Simulation summary

NbSi3C4 (space group Pm), nitrogen atom occupying a carbon lattice site (site 1 of 8), 1/16 substitution
functional: LDA
density of states N(E) averaged over approximately E_F ± 0.4 eV: 0.246 states/eV per atom

FeAl2B2 (space group P4/mbm), neutral native boron interstitial, 40-atom supercell, referenced to the pure elements
functional: vdW-DF2
remark: doubtful: it includes the strain energy of another functional's geometry
E_form: 2.46 eV

PdNb2Se3S3 (space group Cm)
functional: optB88-vdW
computed band gap: 0.00 eV

ordered In0.75Ga0.25P0.75As0.25 (space group P3m1)
functional: r2SCAN
a: 4.120 Å
c: 13.61 Å

WCo2Ni (space group I4/mmm)
functional: PET-OMat-S (machine-learned potential)
remark: without LO-TO splitting
top zone-centre optical mode: 243 cm-1

Ti4VC2N3 (space group R3m)
functional: PBEsol
density of states N(E) averaged over approximately E_F ± 0.4 eV: 0.393 states/eV per atom

ScMn2Ga4 (space group I4/mmm), (101) surface, 4.0 Å thick film
functional: PBEsol
surface formation energy: 1.56 J/m²

Ag7Al3 (space group Pmm2)
functional: HSE06
computed band gap: 0.00 eV

CoNi2Sn4 (space group C2/m)
functional: SevenNet-0 (machine-learned potential)
lowest ω_opt(Γ) (< 0 if imaginary): 69.18 cm-1

Sc3CoAg2 (space group Cmmm), neutral silver vacancy (next to 6 Ag and 8 Sc), supercell size: 36 atoms
functional: HSE06
density of states N(E) averaged over approximately E_F ± 0.4 eV: 0.565 states/eV per atom

half-Heusler TiFeTe, neutral tellurium on the iron site, 48-atom supercell, referenced to the pure elements
functional: LDA
remark: doubtful: it includes the strain energy of another functional's geometry
E_form: 6.83 eV

FePtPdNi (space group R3m), (11-20) surface, 4.0 Å thick film
functional: PBEsol
surface formation energy: 2.24 J/m²

TaNb14Rh (space group P4/mmm), neutral niobium vacancy (site 1 of 5), supercell size: 32 atoms
functional: r2SCAN+rVV10
density of states N(E) averaged over approximately E_F ± 0.4 eV: 1.099 states/eV per atom

LaPSe (space group Pnma)
functional: HISS+SOC
computed E_g^dir: 0.623 eV

TiNi2Si6 (space group P-3m1), (10-10) surface, 6.4 Å thick film
functional: vdW-DF
workfunction: 4.71 eV

CsRbZn2P2 (space group P-3m1)
functional: HLE16
computed E_g^dir: 1.849 eV

rhombohedral lithium niobate (space group R3c), indium atom occupying a lithium lattice site, 1/8 substitution
functional: MACE-MPA-0 (machine-learned potential)
ΔE_sub: 1.80 eV

Hf3ZrO8 (space group Amm2), neutral O vacancy (site 1 of 6), 24-atom cell
functional: GW (G₀W₀@PBEsol)
computed largest gap near E_F: 2.769 eV
computed E_gap (HOMO-LUMO): 2.416 eV

Pt3Ir2Al (space group Cmmm)
functional: N12
mean atomic volume: 14.5 Å³ per atom

ordered In0.125Al0.875P0.625As0.375 (space group Cm), neutral arsenic vacancy (site 2 of 3), 32-atom supercell, referenced to the pure elements
functional: LDA
remark: doubtful: it includes the strain energy of another functional's geometry
E_form: 3.40 eV

lithium thiogallate (space group I-42d)
functional: PBEsol
mass density: 2.909 g cm⁻³
a: 5.591 Å
experimental value: LiGaS2 (Pna21): density = 2.94 g/cm³ (calculated X-ray density)

CrIr3 (space group Pmmn), (001) surface, 9.3 Å thick film
functional: vdW-DF-C09
workfunction: 5.19 eV

Rb2Li2ThO4 (space group C2/m)
functional: r2SCAN+D3(BJ)-ATM
formation energy per atom: -2.52 eV per atom

Ta10W (space group C2/m), (001) surface, 6.2 Å film
functional: r2SCAN
surface formation energy: 3.03 J/m²